| formula | symmetry | functional | result |
|---|---|---|---|
| Cu2MgSnTe4 | I-42m | HSE06 hybrid DFT | theoretical smallest valence-to-conduction band separation at the same k-point 0.91 eV; theoretical E$_{gap}$ with SO coupling 0.69 eV |
| Cs2NaInF6 | Fm-3m | HSE06 hybrid DFT | theoretical smallest valence-to-conduction band separation at the same k-point 7.87 eV |